Simulation summary

When a surface Co atom (bonded to 9 Co, and to C of the adsorbate; level with the adsorbate-free surface's top heavy atom; one of 2 alike) beside intact adsorbed Mo(C6H6)2 on bare Co(0001) (coverage 1.19 per nm²) is calculated with PBEsol ΔSCF on r2SCAN+rVV10 geometries (remark: its lab check passed, but had no case like this; partly dissociated, with a bond stretched by over 18%; its calibration, in a metal, may not carry over; about the mean of a spin-split line), the E_B(Co 2p3/2) (E_F = 0, calibrated to one experimental line) is 778.18 eV.